DFT results

compound  symmetry  functional  result
TmAc3P2N6  P-3m1  DFT-r2SCAN  V/N 16.3 Å3/atom
Na$_{3}$LiPa$_{2}$Te$_{6}$  C2/m  r2SCAN+rVV10  V/N 31.5 Å3/atom
ZrNiCuAl  P6$_{3}$mc  DFT-r2SCAN  4d orbital population per Zr atom (occupied states) 3.2; occupied Zr 4d band center relative to the Fermi level -2.41 eV; 3d orbital population per Ni atom (occupied states) 8.8; occupied Ni 3d band center relative to the Fermi level -2.20 eV; 3d orbital population per Cu atom (occupied states) 9.6; occupied Cu 3d band center relative to the Fermi level -3.72 eV
AsOBr  C2  DFT-HSE06  calculated electronic band gap 3.62 eV
BaPt2Ga2  P4/nmm  DFT-r2SCAN  density of states at the Fermi energy 0.48 per eV per atom
NbPCl10  P-1  r2SCAN+rVV10  C$_{24}$ 0.4 GPa; C$_{25}$ 0.5 GPa; C$_{26}$ 0.0 GPa; C$_{34}$ 0.0 GPa; C$_{35}$ 1.3 GPa; C$_{36}$ 1.3 GPa
BaGaF5  P212121  DFT-r2SCAN  mean atoms-in-molecules (AIM) basin volume for Ba 23.1 Å^3; mean atoms-in-molecules (AIM) basin volume for Ga 6.4 Å^3; mean atoms-in-molecules (AIM) basin volume for F 13.6 Å^3
La$_{2}$Ga$_{3}$Ge  Fmmm  DFT-r2SCAN  ε$_{2}$ at 3 eV excluding the intraband (Drude) term 17; ε$_{2}$ at 5 eV excluding the intraband (Drude) term 8.4